When a defect pair of fluorine in an interstitial position and oxygen in an interstitial position (F_i–O_i) in zinc-blende SiGe (an ordered alloy, charge -1, Cs symmetry, local vibrational mode: the highest of 7 found about its light atoms, mainly a stretch of Si-O) is calculated with HSE06 at r2SCAN's lattice (remark: the defect has a further local mode, which wasn't calculated), the harmonic vibrational frequency (64-site supercell, single k-point) is 956 cm⁻¹. We ran r2SCAN on Zr on Hf's site next to interstitial N in monoclinic HfO2 (P21/c) (charge +3, C1 symmetry, local vibrational mode: the 2nd highest of 2) (remark: its lab check passed, but had no case like this; the structure may be metastable in r2SCAN; may lie within the host's longitudinal optical band) and found that its harmonic frequency is 854 cm⁻¹, its harmonic vibrational frequency (96-site supercell, single k-point) is 856 cm⁻¹, its ν̃_harm (¹⁴N → ¹⁵N at the defect's N) is 842 cm⁻¹ and its ¹⁸O-labelled mode wavenumber in the harmonic approximation (label replacing one ¹⁶O at 1.39 Å from the N of the defect) is 845 cm⁻¹. We ran RPBE at r2SCAN's lattice on a defect pair of a substitutional carbon dopant and a substitutional platinum dopant (C_Si–Pt_Si) in diamond cubic Si (Fd-3m) (charge -1, Cs but nearly C3v symmetry, local vibrational mode: the 2nd highest of 2) and found that its harmonic vibrational frequency (64-site supercell, single k-point) is 669 cm⁻¹. When a gain peak (mostly the N-H stretch of weakly hydrogen-bonded NH bonded to two Si) in the infrared difference spectrum (after less before, reacting groups only, field normal to the surface, 20 cm-1 line width) of the step N-H* + SiH2I2 → N-SiH2I* + HI on β-Si3N4(0001) with surface densities of 6.0 nm⁻² for NH2 and 6.0 nm⁻² for NH (cell covering 1.5 square nanometres) is calculated with r2SCAN+rVV10 (remark: such values missed their lab check in r2SCAN+rVV10; the product may have lower forms), the harmonic vibrational frequency is 3471 cm⁻¹. We ran r2SCAN+rVV10 on a loss peak (mostly the O-H stretch of OH bonded to Si) in the infrared difference spectrum (after less before, reacting groups only, field normal to the surface, 20 cm-1 line width) of the step O-H* + SiMe3(NMe2) → O-SiMe2(NMe2)* + CH4 on OH-terminated amorphous SiO2 (4.1 OH nm⁻²) (cell covering 1.5 square nanometres) (remark: such values missed their lab check in r2SCAN+rVV10; one small patch, and a learned potential made the glass; noisy force constants; the product may have lower forms) and found that its harmonic vibrational frequency is 3861 cm⁻¹. We ran HSE06 at r2SCAN's lattice on a defect pair of vanadium incorporated on the silicon sublattice and hydrogen in an interstitial position in 4H-SiC (4H polytype, charge 0, Cs symmetry, local vibrational mode: the 2nd highest of 3, a bend or wag of H across its bond to C) and found that its harmonic frequency is 1348 cm⁻¹. We ran ωB97X-D3(BJ) on gaseous SrBr2⁺ (doublet, cation of: strontium dibromide) and found that its harmonic frequency 1 of 3 (lowest to highest) is 148 cm⁻¹, its harmonic frequency 2 of 3 (lowest to highest) is 170 cm⁻¹ and its harmonic frequency 3 of 3 (lowest to highest) is 245 cm⁻¹. We ran rev-vdW-DF2 on the band of the symmetric N-C stretch of CH3 bonded to N (mixed with the rock of CH3 bonded to N; one mode per cell) at the reacting site after the step SiMe3(NMe2) → SiMe3* + NMe2* on bare α-Al2O3(0001) (1.4 nm² cell) (remark: such values missed their lab check in r2SCAN+rVV10; the product may have lower forms) and found that its harmonic vibrational frequency is 967 cm⁻¹. When the band of the scissor of NH2 bonded to Al (one mode per cell) at the reacting site after the step N-H* + Hf(NEtMe)4 → N-Hf(NEtMe)3* + HNEtMe on AlN(10-10) passivated with one NH2 group on every outermost Al and one H atom on every outermost N (cell covering 0.9 square nanometres) is calculated with r2SCAN+rVV10 (remark: noisy force constants; the product may have lower forms), the harmonic vibrational frequency is 1559 cm⁻¹ and the harmonic vibrational frequency upon H-to-D isotopic substitution is 1155 cm⁻¹.